Simulation summary

An O atom (bonded to 2 In and 1 Ga; 2.63 Å from the defect) at an O vacancy (charge 0; the missing O was bonded to 1 In, 1 Ga and 1 Zn; nearest metals Ga at 1.5 Å, In at 1.7 Å, Zn at 2.3 Å, In at 3.2 Å and Zn at 3.4 Å) in amorphous In-Ga-Zn-O (In:Ga:Zn = 4:2:3) was studied in r2SCAN (remark: not checked against measurements; a learned potential made the glass; with the core hole its sign may differ), where its initial-state O 1s binding-energy shift (relative to its element's mean in the defect-free film) equals 0.16 eV and its initial-state O 1s binding-energy shift (relative to the same atom without the defect) equals 0.04 eV. Within r2SCAN, an O atom (bonded to 3 Ga; 2.60 Å from the defect) at an O vacancy holding one H (charge +1; as H on metal; the missing O was bonded to 2 Ga and 1 Zn; nearest metals Ga at 1.9 Å, Ga at 2.0 Å, Ga at 3.2 Å, Ga at 3.3 Å and Zn at 3.5 Å) in a-Ga-Zn-O (cation ratio Ga:Zn = 5:1) (remark: not checked against measurements; a learned potential made the glass; without the cell's charged background, about 0.2 eV higher per unit of positive charge; with the core hole its sign may differ) is found to have an initial-state O 1s binding-energy shift (relative to its element's mean in the defect-free film) of 0.94 eV and an initial-state O 1s binding-energy shift (relative to the same atom without the defect) of 0.37 eV. Within r2SCAN, an O atom (bonded to 1 In, 1 Ga and 1 Zn; 3.67 Å from the defect) at interstitial H (charge +1; as a hydroxyl; nearest metals In at 2.4 Å, In at 2.6 Å, Ga at 2.6 Å, Ga at 2.6 Å and Zn at 2.7 Å) in amorphous In-Ga-Zn-O (In:Ga:Zn = 3:2:1) (remark: not checked against measurements; a learned potential made the glass; without the cell's charged background, about 0.2 eV higher per unit of positive charge; with the core hole its sign may differ) is found to have an initial-state O 1s binding-energy shift (relative to its element's mean in the defect-free film) of 0.04 eV and an initial-state O 1s binding-energy shift (relative to the same atom without the defect) of 0.69 eV. Within r2SCAN, an O atom (bonded to 2 In and 1 Zn; 3.20 Å from the defect) at interstitial H (charge +1; as a hydroxyl; nearest metals In at 2.5 Å, In at 2.7 Å, In at 2.7 Å, Ga at 2.7 Å and Ga at 2.8 Å) in amorphous form of InGaZnO4 (remark: not checked against measurements; a learned potential made the glass; without the cell's charged background, about 0.2 eV higher per unit of positive charge; with the core hole its sign may differ) is found to have an initial-state O 1s binding-energy shift (relative to its element's mean in the defect-free film) of -0.11 eV and an initial-state O 1s binding-energy shift (relative to the same atom without the defect) of 0.13 eV.